{"formula": "Y3Mg50Zr", "sg": "P3m1, #156", "xc": "r2SCAN", "remark": "the magnetic order is undecided", "largest atomic magnetic moment [μB]": 0.62, "volume magnetization μ0M [T]": 0.00, "magnitude of the spin polarization at the Fermi level [%]": 0.00, "min(E_non-FM) − EFM [meV per magnetic atom]": -4}
{"formula": "IrTl", "sg": "P4/mmm, #123", "xc": "r2SCAN+rVV10", "mass per unit volume [g/cc]": 18.57, "energy above the lowest-energy combination of other phases [meV atom⁻¹]": 558, "cohesive energy per atom [eV/atom]": 4.37, "DOS at EF [per eV per atom]": 0.33}
{"formula": "Sr(NO3)2", "sg": "P2_1/m, #11", "case": "treated as non-magnetic", "xc": "r2SCAN+rVV10", "mass per unit volume [g/cc]": 2.95, "cohesive energy per atom [eV/atom]": 4.35, "observed": "Sr(NO3)2 (Pa-3): density = 2.986 g/cm³"}
{"formula": "BaCuSi", "sg": "Pnma, #62", "xc": "r2SCAN", "enthalpy of formation [eV/atom]": -0.34}
{"formula": "Pb3CdI8", "sg": "R-3m, #166", "xc": "HSE06", "computed band-gap energy [eV]": 2.77}
{"formula": "Ca7Cu8ZnO16", "sg": "P4mm", "xc": "HSE06", "enthalpy of formation [eV/atom]": -1.70}
{"formula": "Ti2SnO6", "sg": "P4_2/mnm, #136", "xc": "DD-r2SCANH with spin-orbit coupling", "DD-r2SCANH minimum direct gap minus fundamental gap [eV]": 0.00}
{"formula": "ordered Mg0.75Zn0.25Te", "sg": "I-42m, #121", "case": "H_i", "xc": "the study of a defect (r2SCAN, against HSE06's band edges)", "ΔEf of the defect at midgap under optimal growth conditions for its formation [eV]": 1.91}
{"formula": "W2MoAu2Si5", "sg": "P4/nmm, #129", "xc": "r2SCAN", "enthalpy of formation [eV/atom]": -0.23}
{"formula": "Y6MoSb2", "sg": "P-62m", "case": "no spin", "xc": "r2SCAN", "mass per unit volume [g/cc]": 5.74, "cohesive energy per atom [eV/atom]": 4.55, "DOS at EF [per eV per atom]": 0.532}
{"formula": "ordered BeSn0.5Si0.5As2(100) surface", "sg": "Pc, #7", "xc": "r2SCAN", "surface energy [J/m2]": 0.77}
{"formula": "Sc6Hf2N7", "sg": "P3m1, #156", "xc": "r2SCAN", "incompressibility [GPa]": 196}
{"formula": "CsPr5Ru9Ir3Si10Sb2", "sg": "Pmm2, #25", "xc": "r2SCAN", "average surface energy γ_avg of the Wulff particle [J/m2]": 0.69, "Wulff area fraction of the main facet family [%]": 74, "flatness of the equilibrium crystal habit": 5.69, "elongation of the crystal's equilibrium form": 1, "ECS sphericity": 0.58, "energy of formation for a particle 5 nanometres in size [eV/atom]": -0.708}
{"formula": "Ba16LaCu7TaTe7O48", "sg": "P4/mmm, #123", "xc": "r2SCAN+U", "average volume per atom [Å³ per atom]": 14.0}
{"formula": "LiMg2Ni", "sg": "Fm-3m", "xc": "r2SCAN", "total magnetic moment per atom [μB per atom]": 0.00}
{"formula": "SmAl4C3N", "sg": "C2/m, #12", "xc": "r2SCAN", "remark": "4f moments left out", "total magnetic moment per atom [μB per atom]": 0.00}